Computed values

r2SCANh gives hafnium zirconium sulfide (HfZrS₄) in P2/m, #10 ((001) in-plane biaxial strain of -0.8%) a calculated minimum direct band gap of 1.873 eV.
RPA@r2SCAN predicts that gallium aluminum oxide (GaAlO₃) in P2₁/m, #11 has a formation energy from the elements of -2.7 eV atom⁻¹.